| crystal | symmetry | method | result | experiment |
|---|---|---|---|---|
| monoclinic GaK₃Te₃ | No. 14 | r2SCAN+rVV10 shifted to the HSE06 gap | b-axis refractive index at 589 nm 2.38; refractive index at 589 nm in a direction 56° from the a axis 2.39; refractive index n for 589 nm light polarised at 19° to the c axis 2.45 | - |
| VNaSi₂O₆ pyroxene | - | r2SCAN+U shifted to the HSE06 gap | refractive index (589 nm, nearly ⊥ ab plane) 1.70; b-axis refractive index at 589 nm 1.76; refractive index at 589 nm in a direction 7° from the a axis 1.76 | - |
| monoclinic PtTl₂Br₄Cl₂ | No. 12 | r2SCAN+rVV10 shifted to the HSE06 gap | refractive index at 589 nm for light polarized almost perpendicular to the bc plane 2.37; refractive index n for 589 nm light polarised at 5° to the c axis 2.54; b-axis refractive index at 589 nm 2.54 | - |
| orthorhombic Ni₃K₂S₄ | No. 69 | r2SCAN shifted to the HSE06 gap | real part of the refractive index for E ∥ a at 589 nm 2.72; b-axis refractive index at 589 nm 2.71; real part of the refractive index for E ∥ c at 589 nm 2.62 | - |
| monoclinic ULa₂Na₃Te₆ | No. 12 | r2SCAN+rVV10 shifted to the HSE06 gap | refractive index n for 589 nm light polarised at 52° to the c axis 2.53; refractive index at 589 nm in a direction 34° from the a axis 2.57; index of refraction at 589 nm along a principal axis tilted 23° from b 2.68 | - |
| monoclinic Bi₃LaS₆ | No. 11 | r2SCAN shifted to the HSE06 gap + SOC | refractive index n for 589 nm light polarised at 9° to the c axis 3.84; refractive index at 589 nm for light polarized almost perpendicular to the bc plane 4.02; b-axis refractive index at 589 nm 4.07 | - |
| Zr2ON2 | Cc | r2SCAN shifted to the HSE06 gap | refractive index at 589 nm in a direction 61° from the a axis 2.63; b-axis refractive index at 589 nm 2.83; refractive index n for 589 nm light polarised at 28° to the c axis 2.85 | - |
| monoclinic CuBiCaSe₃ | No. 11 | r2SCAN+rVV10 shifted to the HSE06 gap | refractive index at 589 nm for light polarized almost perpendicular to the bc plane 3.46; b-axis refractive index at 589 nm 3.47; refractive index n for 589 nm light polarised at 6° to the c axis 3.68 | - |
| Hf3ZrO8 | P-1 | r2SCAN shifted to the HSE06 gap | index of refraction at 589 nm along a principal axis tilted 9° from b 2.06; real part of the refractive index for E ∥ c at 589 nm 2.13; refractive index at 589 nm for light polarized almost perpendicular to the bc plane 2.14 | - |
| monoclinic Co₃Sr₃O₈ | No. 8 | r2SCAN+U shifted to the HSE06 gap | refractive index at 589 nm for light polarized almost perpendicular to the bc plane 2.78; refractive index n for 589 nm light polarised at 9° to the c axis 2.96; b-axis refractive index at 589 nm 3.19 | - |
| triclinic C₁₀H₂₈N₃₂O₈ | No. 2 | r2SCAN+rVV10 shifted to the HSE06 gap | index of refraction at 589 nm along a principal axis tilted 53° from b 1.49; refractive index at 589 nm in a direction 33° from the a axis 1.95; refractive index n for 589 nm light polarised at 31° to the c axis 2.00 | - |
| monoclinic Al₄SrO₇ | No. 15 | r2SCAN shifted to the HSE06 gap | refractive index at 589 nm in a direction 23° from the a axis 1.60; b-axis refractive index at 589 nm 1.61; refractive index n for 589 nm light polarised at 39° to the c axis 1.62 | refractive index = 1.64 (at 589 nm, greatest principal value) |